Simulation summary

| crystal | case | functional | remark | result |
|---|---|---|---|---|
| reaction TaHF4(g) + e⁻ → TaHF3⁺(g) + F⁻(g) + e⁻ | - | ωB97M-V//ωB97X-D3(BJ) | not checked against measurements | E_th (thermochemical, 0 K) 10.36 eV |
| gaseous Co(CO)2(NH3) | name: amminedicarbonylcobalt | ωB97M-V//ωB97X-D3(BJ) | not checked against measurements | adiabatic electron affinity EA_ad 0.16 eV |
| an O vacancy near the interface of amorphous Al2O3 on amorphous InGaZn4O7 | 2.2 Å into the amorphous InGaZn4O7 from interface 1, at a site bonded to 4 Zn, Fermi level at the VBM of amorphous InGaZn4O7, against O2 molecules | HSE | one site in one model; not checked against measurements | formation energy of the +1 charge state 2.30 eV; formation energy of the 0 charge state 3.94 eV |
| (10-13)[1-210] symmetric tilt grain boundary in AlB2-type TiB2 | - | r2SCAN + Landauer transport | this method missed its lab check on pure metals' clean boundaries | spin-up channel area-specific resistance 8.55 fΩ m²; spin-down resistance-area product 8.22 fΩ m² |
| amorphous MoO3 with 4.1 OH per nm² (a model of molybdenum's native oxide), carrying the product of Mo(CO)6 → Mo(CO)5* + CO | reaction Mo(CO)5* + H2 → Mo(CO)5(H2) (which leaves the surface), 1.46 nm² surface unit cell, gas-phase pressure of 10 Pa | transition-state theory on rev-vdW-DF2//r2SCAN+rVV10 | not checked against measurements; from a constrained structure, not a true saddle; one patch of a glass that a learned potential made; the precursor's own reaction is doubtful; with estimated vibrations | log10 of the net rate per site in s⁻¹ at 150 °C, for this reaction in the absence of competing ones -4.2; log10 of the net rate per site in s⁻¹ at 250 °C, for this reaction in the absence of competing ones -2.7; log10 of the net rate per site in s⁻¹ at 350 °C, for this reaction in the absence of competing ones -1.6; log10 of the net rate per site in s⁻¹ at 450 °C, for this reaction in the absence of competing ones -0.8 |
| ring-closed CH2CH2CH2CH2CH2 adsorbed on the silicon-terminated (110) face of Mo3Si | - | detailed balance with unit sticking on r2SCAN+rVV10//rev-vdW-DF2 | the same calculation in rev-vdW-DF2 missed its lab check on binding energies | log10(k_d/s⁻¹) for desorption at 200 °C 10.9; log10(k_d/s⁻¹) for desorption at 300 °C 11.7; log10(k_d/s⁻¹) for desorption at 400 °C 12.2 |
| α-cristobalite SiO2 (101) with silanol number α_OH = 4.9 nm⁻² (single silanols) | Al atom (bonded to 3 Br, and to O of the surface) of intact adsorbed AlBr3, at a coverage of 0.61/nm² | r2SCAN ΔSCF on r2SCAN+rVV10 geometries | not checked against measurements | aluminum 2p3/2 core-electron binding energy shift (ΔCEBE) from Al bonded to 3 Br in gaseous AlBr3 -1.33 eV; Al 2p3/2 binding-energy shift excluding final-state relaxation, relative to Al coordinated to 3 Br in gaseous AlBr3 -0.74 eV; screening term in ΔE_B(Al 2p3/2) relative to Al bound to 3 Br in AlBr3(g) -0.59 eV |
| low-density a-InGaZnO4 (ρ = 4.75 g/cm³) | O atom (bonded to 2 In and 1 Ga; 2.58 Å from the defect) at interstitial H (charge -1; as a hydroxyl; nearest metals Ga at 2.3 Å, In at 2.6 Å, Zn at 3.0 Å, Ga at 3.1 Å and In at 3.1 Å) | r²SCAN | such values missed their lab check; a learned potential made the glass; metals trap two of the electrons, and in HSE06 such forms are almost never as stable as charge +1 | ¹⁷O NMR quadrupolar coupling parameter C_Q 5.21 MHz; EFG tensor asymmetry 0.34 |
| addition reaction MoO2F2 + CH4 → Mo(CH3O)(OH)F2 in the gas phase | - | ωB97X-D3(BJ) | - | Δ_rS(298 K, 1 bar) -93.9 J/(mol K); ZPE contribution to the enthalpy of reaction 8.3 kJ/mol |
| gas-phase dissociative ionization e⁻ + AlMeCl2 → AlMeCl + Cl⁺ + 2 e⁻ | - | r2SCAN-D4//ωB97X-D3(BJ) | not checked against measurements | E_th (thermochemical, 0 K) 18.05 eV |
| clean CoSi2(111) surface with Si–Co–Si trilayer termination | Ge atom (in Cl3Ge; bonded to 3 Cl, and to Co of the surface) of reacted GeCl4 (split into Cl3Ge (on Co and Si) and Cl (on Co and Si)), at a coverage of 0.91/nm² | RPBE ΔSCF on r2SCAN+rVV10 geometries | its lab check passed, but had no case like this; a 3p hole stands in for the 3d one; other products may be lower | Ge 3d5/2 binding energy (referenced to the Fermi level, calibrated to one measured line) 30.57 eV |
| Al–Y co-doped polar o-phase ZrO2 (Pca2_1) with Al on 3.12% and Y on 3.12% of cation sites, compensated by vacancies on 1.56% of O sites | zero stress, single Zr30AlYO63 SQS, homogeneous polarization switching via Pbcm, O ions crossing the cation planes | HSE06 on r2SCAN+rVV10 geometries | not checked against measurements | ferroelectric switching barrier 149.5 meV per formula unit |